Calculated properties

Within r²SCAN, tetragonal TbZn2Ga2 in I4/mmm is found to have an average formation energy E_f for a vacancy set of 1.27 eV. monoclinic Sn7Ge16WO48 in C2 was studied in r²SCAN (remark: the magnetic order is undecided), where its max. atomic moment equals 0.80 Bohr magnetons, its magnetization equals 0.02 T and its FM stabilisation energy against the most favourable competing order equals 0.0 meV per magnetic atom. tetragonal ZrGa2 in I41/amd was studied in BEEF-vdW, where its calculated density equals 7.01 g/cm^3, its decomposition energy (negative if stable) equals -6 meV per atom and its Fermi-level density of states equals 0.38 per eV per atom. Within r2SCAN+U, orthorhombic CuMnVO4 in Cmcm is found to have a net magnetic moment μ of 0.0 μB per atom. rhombohedral CaSnO3 in R-3 was studied in DD-RSH-CAM with spin-orbit coupling, where its calculated smallest vertical gap relative to the band gap Eg, both from DD-RSH-CAM equals 0.24 eV. A (010) slab of orthorhombic LiZnI3 in Cmc21 was studied in r2SCAN+rVV10, where its γ_surf equals 0.1 J/m^2. Within r2SCAN+D3, triclinic CaSb2F12 in P-1 is found to have an exfoliation energy normalised by in-plane area of 14.4 meV/Å^2. TaSi in P4/nmm was studied in r²SCAN, where its formation energy from the elements equals -0.3 eV per atom. Within evGW0 from r2SCAN, orthorhombic In2O3 in Pbcn is found to have a lowest direct quasiparticle bandgap at the evGW₀ level of 2.81 eV. In experiments on In2O3 (cubic, Ia-3), the band gap is 2.8 eV (direct). Within HSEsol, monoclinic Ca7TiSn4Se16 in C2/m is found to have a calculated density of 4.55 g/cm^3 and a decomposition energy (negative if stable) of 64 meV per atom. orthorhombic ordered Ga0.5Al0.5N in Pna21 was studied in HSE06, where its cell volume per atom equals 11 A^3/atom. beta-DyAl3 in R-3m was studied in r²SCAN (remark: 4f moments left out), where its net magnetic moment μ equals 0.0 μB per atom.